Rh3PtCu4 (P2/m) | r2SCAN | enthalpy of formation 0.00 eV per atom
WMo<sub>3</sub>S<sub>4</sub>Se<sub>2</sub>Te<sub>2</sub> (P3m1), P3m1 configuration, 4% heteroatomic pairs | mBEEF (remark: doubtful: it includes the strain energy of another functional's geometry) | enthalpy of formation -0.57 eV per atom
Mg<sub>2</sub>CoO<sub>3</sub> (Immm) | r2SCAN (remark: not the ground state) | enthalpy of formation -2.39 eV per atom
Cr<sub>2</sub>MoCo<sub>5</sub> (Cmmm) | AM05 | enthalpy of formation 0.06 eV per atom
TiSnPtSe<sub>6</sub> (Cm) | rev-vdW-DF2 | enthalpy of formation -0.59 eV per atom
RbKHgSb (P-3m1) | r2SCAN | enthalpy of formation -0.36 eV per atom
Li<sub>3</sub>Ge (Fm-3m) | GAM | enthalpy of formation -0.11 eV per atom
CuZr (Pm-3m) | PBEsol | enthalpy of formation -0.12 eV per atom
In<sub>2</sub>Al<sub>2</sub>NSb<sub>3</sub> (Pmm2) | MS1 | enthalpy of formation -0.11 eV per atom
WNi<sub>2</sub>Si<sub>2</sub> (I4/mmm) | SevenNet-l3i5 (machine-learned potential) | enthalpy of formation -0.16 eV per atom
Mn2Ru2PdPt5Ni6 (Fmm2) | r2SCAN | enthalpy of formation -0.19 eV per atom
NbRu<sub>4</sub>Mo (C2/m) | RPA@r2SCAN | enthalpy of formation 0.11 eV per atom